Computed values

When AsSe glass (atomic ratio As:Se = 38:62) is calculated with r2SCAN+rVV10 (remark: a learned potential made the glass), the harmonic heat capacity at 100 K is 0.226 J/g·K, the harmonic heat capacity at 150 K is 0.269 J/g·K, the harmonic heat capacity at 200 K is 0.289 J/g·K, the harmonic heat capacity at 250 K is 0.300 J/g·K, the harmonic heat capacity at 300 K is 0.306 J/g·K and the harmonic heat capacity at 400 K is 0.313 J/g·K.
We ran DFT (r2SCAN) on amorphous Al52Si48 oxynitride with 38% N (remark: a learned potential made the glass) and found that its formation energy is -2.231 eV atom⁻¹.
When amorphous Ta74Ti26 oxide is calculated with r2SCAN+rVV10 (remark: a learned potential made the glass), the harmonic heat capacity at 500 K is 0.401 J/g·K and the harmonic heat capacity at 600 K is 0.416 J/g·K.
We ran r2SCAN+rVV10 on Hf29.1Ta3.6O67.3 glass (remark: a learned potential made the glass; this method failed its lab check; its conductivities tend to be low) and found that its vibrational thermal conductivity at 600 K in the Allen–Feldman model is 1.00 W/m·K.